Crystal	Space group	Case	Functional	Remark	Result
palladium	No. 225	-	WC	doubtful	density of states within about 0.4 eV of the Fermi level 1.663 states/eV per atom
MoTiSi	No. 46	gallium on the silicon site, 1-in-8 replacement	DFT-PBE	-	density of states within about 0.4 eV of the Fermi level 0.780 states/eV per atom
Al6CuPt2	No. 164	neutral vacancy on the aluminum sublattice (next to 6 Al and 4 Pt), 36-site supercell	DFT-r2SCAN	-	density of states within about 0.4 eV of the Fermi level 0.339 states/eV per atom
Nb2CSn MAX phase	-	-	DFT-r2SCAN	-	density of states within about 0.4 eV of the Fermi level 0.457 states/eV per atom
ZnNiAs2Te2	No. 31	-	r2SCAN+rVV10	-	density of states within about 0.4 eV of the Fermi level 0.236 states/eV per atom
Re2Ti	No. 194	-	revTPSS	-	density of states within about 0.4 eV of the Fermi level 1.092 states/eV per atom
In2AgCdMg12	No. 139	-	DFT-r2SCAN	-	density of states within about 0.4 eV of the Fermi level 0.381 states/eV per atom
Hf2InC MAX phase	P63/mmc	Si substituting for C, 1 in 8	DFT (LDA)	-	density of states within about 0.4 eV of the Fermi level 0.317 states/eV per atom
InH2F	No. 123	oxygen on the fluorine site, 1-in-8 replacement	DFT-r2SCAN	-	density of states within about 0.4 eV of the Fermi level 0.116 states/eV per atom
VTiGe2Si2	No. 22	neutral vacancy on the germanium sublattice, 36-site supercell	r2SCAN+rVV10+SOC	-	density of states within about 0.4 eV of the Fermi level 0.407 states/eV per atom
WNbSe4	No. 187	antimony on the niobium site, 1-in-4 replacement	r2SCAN+rVV10	-	density of states within about 0.4 eV of the Fermi level 0.231 states/eV per atom
HfTiSiGe	P1	-	DFT-PBE	-	density of states within about 0.4 eV of the Fermi level 0.397 states/eV per atom
MoHfN2	No. 187	oxygen on the nitrogen site, 1-in-18 replacement	DFT (LDA)	-	density of states within about 0.4 eV of the Fermi level 0.321 states/eV per atom
Co3Ni3P4	Pmm2	-	DFT-r2SCAN	doubtful	density of states within about 0.4 eV of the Fermi level 0.399 states/eV per atom
GST124	No. 12	-	SCAN	-	density of states within about 0.4 eV of the Fermi level 0.385 states/eV per atom
Re2B	No. 140	iron on the rhenium site, 1-in-16 replacement	DFT (LDA)	-	density of states within about 0.4 eV of the Fermi level 0.528 states/eV per atom
Zr2HfN3	No. 164	neutral vacancy on the nitrogen sublattice (site 2 of 4), 36-site supercell	DFT-PBE	-	density of states within about 0.4 eV of the Fermi level 0.295 states/eV per atom
β-GaCo	-	ruthenium on the gallium site, 1-in-16 replacement	DFT-PBE	-	density of states within about 0.4 eV of the Fermi level 0.667 states/eV per atom; spin polarisation near the Fermi level 8.50 %; net spin moment of the cell 8.3 μB; largest spin moment on one atom 1.546 μB
CoFeTi2	No. 123	-	DFT-PBE	-	density of states within about 0.4 eV of the Fermi level 0.722 states/eV per atom; spin polarisation near the Fermi level 33.04 %; largest spin moment on one atom 0.770 μB
AuAlTe2	R3m	-	DFT-PBEsol	-	density of states within about 0.4 eV of the Fermi level 0.221 states/eV per atom
rock-salt TiC	Fm-3m	W substituting for Ti, 1 in 16	DFT-PBE	-	density of states within about 0.4 eV of the Fermi level 0.210 states/eV per atom
SnSi4C3Ge2	No. 160	-	GFN1-xTB (tight binding)	-	density of states within about 0.4 eV of the Fermi level 0.091 states/eV per atom
WTaSSe3	No. 156	iron on the tungsten site, 1-in-4 replacement	optB88-vdW	-	density of states within about 0.4 eV of the Fermi level 0.515 states/eV per atom; spin polarisation near the Fermi level 18.89 %; net spin moment of the cell 1.919 μB; largest spin moment on one atom 2.066 μB
S-Al2CuMg	-	cadmium on the aluminum site, 1-in-16 replacement	DFT-PBEsol	-	density of states within about 0.4 eV of the Fermi level 0.279 states/eV per atom
Na2Ti2Sb2O	I4/mmm	neutral Na-on-Ti antisite, 35-atom cell	rSCAN	-	density of states within about 0.4 eV of the Fermi level 0.359 states/eV per atom
BaCsSb4	No. 6	neutral cesium-on-barium antisite defect, 36-site supercell	DFT-PBE	-	density of states within about 0.4 eV of the Fermi level 0.396 states/eV per atom
AgScGe	No. 189	silicon on the germanium site (next to 3 Ag and 6 Sc), 1-in-9 replacement	revTPSS	-	density of states within about 0.4 eV of the Fermi level 0.236 states/eV per atom
NbHfC2	No. 123	zirconium on the hafnium site, 1-in-8 replacement	DFT (LDA)	-	density of states within about 0.4 eV of the Fermi level 0.288 states/eV per atom
SiSn	No. 156	-	DFT-PBE	-	density of states within about 0.4 eV of the Fermi level 0.163 states/eV per atom
PtNi3Co4B4	No. 38	-	DFT-PBE	doubtful: the average over energy may be far from the value at the Fermi level itself, and can even change the other way	density of states within about 0.4 eV of the Fermi level 0.848 states/eV per atom; spin polarisation near the Fermi level -29.86 %
epsilon-tantalum mononitride	No. 189	-	DFT-PBE	-	density of states within about 0.4 eV of the Fermi level 0.103 states/eV per atom
MoW2NbS8	No. 8	phosphorus on the sulfur site (site 6 of 8), 6.25% P-doped	PBE+D3(BJ)	-	density of states within about 0.4 eV of the Fermi level 0.335 states/eV per atom